Calculated properties

corundum (aluminium oxide), Y-Zn pair (YAl–ZnAl), charge +1, spin 1, about C1 symmetry, nucleus: Zn with 4 O at 1.87 to 2.05 Å, part of the defect, 2.51 Å from the atom with the most spin; DFT-HSE06 (remark: the isotropic part lacks core polarization); principal ⁶⁷Zn hyperfine value (smallest in size): -10.5 MHz; principal ⁶⁷Zn hyperfine value (middle in size): -11.0 MHz; principal ⁶⁷Zn hyperfine value (largest in size): -13.2 MHz
bare GaN(10-10), surface Ga atom (bonded to H and 3 N; 0.1 Å above the adsorbate-free surface's top heavy atom) beside reacted GeH4 (split into GeH3 (on N) and H (on Ga)), coverage 1.01 per nm²; HSE06 ΔSCF on r2SCAN+rVV10 geometries (remark: its lab check passed, but had no case like this; other products may be lower); core-level Ga 2p3/2 binding-energy shift (relative to the substrate's own line): 0.37 eV
4H-carborundum (No. 186), N-Si pair (NC–SiC), 4H polytype, charge 0, spin 1/2, on the hexagonal site of C and the quasi-cubic site of C, about Cs symmetry, nucleus: Si with 3 C at 1.87 to 1.90 Å and 1 N at 1.88 Å, 2.78 Å from the atom with the most spin; DFT-HSE06 (remark: this charge is never the stable one); net spin on the atom (in its Voronoi cell): 0.094 electrons; net s spin on the atom (in its PAW sphere): 0.001 electrons; net p spin on the atom (in its PAW sphere): 0.019 electrons; net d spin on the atom (in its PAW sphere): 0.013 electrons
β-ZrF4(100) with one added ZrF4 unit, ligand transfer F* + SiCl3(CH3) → Cl* + SiFCl2(CH3), which hands Cl to the added Zr atom (originally bonded to 6 F), 1.54 nm² cell; transition-state theory on r2SCAN+rVV10 (remark: this method missed its lab check on barriers); log10 of the rate of crossing the barrier in s⁻¹ (from the gas at 1 Torr, per free site, 150 °C): -1.9; log10 of the rate of crossing the barrier in s⁻¹ (from the gas at 1 Torr, per free site, 250 °C): -1.5; log10 of the rate of crossing the barrier in s⁻¹ (from the gas at 1 Torr, per free site, 350 °C): -1.3; log10 of the rate constant of crossing the barrier in s⁻¹ (from the adsorbed state, 150 °C): 4.6; log10 of the rate constant of crossing the barrier in s⁻¹ (from the adsorbed state, 250 °C): 6.0; log10 of the rate constant of crossing the barrier in s⁻¹ (from the adsorbed state, 350 °C): 6.9
SiH3Cl on δ-Ni2Si(100) in the b < a < c setting, Ni-terminated, precovered with Si (13.4 nm⁻²), cell cross-section 1.05 nm^2; r2SCAN+rVV10//rev-vdW-DF2 (remark: the same calculation in rev-vdW-DF2 missed its lab check on clean surfaces); adsorption energy (negative if bound): -0.39 eV
amorphous In-Ga-Zn oxide (In:Ga:Zn = 2:1:1), Zn atom (bonded to 4 O; 3.65 Å from the defect) at an O vacancy (charge 0; the missing O was bonded to 2 In, 1 Ga and 1 Zn; nearest metals Ga at 2.2 Å, Zn at 2.2 Å, In at 2.3 Å, In at 2.6 Å and In at 3.0 Å); DFT-r2SCAN (remark: not checked against measurements; a learned potential made the glass; includes a lasting rearrangement of the glass; with the core hole its sign may differ); initial-state Zn 1s binding-energy shift (relative to its element's mean in the defect-free film): 0.84 eV; initial-state Zn 1s binding-energy shift (relative to the same atom without the defect): 0.69 eV
gaseous B(SMe)3, name: tris(methanethiolato)borane; binary-encounter-Bethe (BEB) theory on G0W0 levels//ωB97X-D3(BJ) (remark: not checked against measurements); electron energy at the peak of the ionization cross section: 64 eV
aqueous etch step in which OH⁻ breaks the Si-N bond of SiF2-NH in silicon nitride modeled as the ring cluster SiF2NH(SiH2NH), extra explicit waters: 3, etchant: 1 M, mechanism: associative; DLPNO-CCSD(T)/CBS//B3LYP-D4 plus ωB97M-V/SMD solvation (remark: this method missed its lab check); Gibbs energy of the reactant complex relative to the separated reactants (25 °C): 38.3 kJ/mol; Gibbs energy of the first transition state relative to the separated reactants (Si-O forms and H transfer, 25 °C): 39.3 kJ/mol; Gibbs energy of the intermediate relative to the separated reactants (adduct, 25 °C): -52.6 kJ/mol; Gibbs energy of the second transition state relative to the separated reactants (Si-N breaks and 2 H transfers, 25 °C): -43.9 kJ/mol; Gibbs energy of the product complex relative to the separated reactants (25 °C): -154.1 kJ/mol